We ran HSE06 on r2SCAN geometries on an In atom (bonded to 5 O; 3.63 Å from the defect) at an O vacancy holding two H (charge 0; as two H on metals; the missing O was bonded to 1 In and 2 Ga; nearest metals Ga at 1.9 Å, Ga at 2.0 Å, In at 2.2 Å, In at 3.5 Å and Ga at 3.7 Å) in amorphous InGaO_x (In/Ga = 1/1) (remark: such values missed their lab check, which had only other elements; a learned potential made the glass) and found that its ¹¹⁵In nuclear quadrupole coupling constant (C_Q) is -193 MHz.

We ran PBEsol + Kubo-Greenwood on randomly distributed substitutional Ta on Si sites in TaSi2 [P6_222] (5.8 per 100 lattice sites, or 9% of the Si sites, atoms at rest, averaged over directions) (remark: not checked against measurements) and found that its residual (zero-temperature) resistivity is 172 μΩ-cm and its concentration-normalised residual resistivity of the defects is 30 μΩ cm per % of sites.

We ran transition-state theory on optB88-vdW//r2SCAN+rVV10 on (dimethylamino)dimethyl(octyl)silane adsorbed on Mo(110) (clean surface) (1.54 nm² cell, gas at 10 Pa) (remark: not checked against measurements; crowded by its periodic images) and found that its log10 θ_eq of the intact molecule at 250 °C, neglecting reactions is 0.0.

We ran r2SCAN+rVV10 on F2 adsorbed on bare anatase TiO2(101) (coverage 0.86 per nm², reacted: split into 2 × F (on Ti), 1 F-F bond opened) (remark: not checked against measurements; other products may be lower) and found that its reactive chemisorption energy, gas-phase reference (negative = exothermic) is -3.63 eV.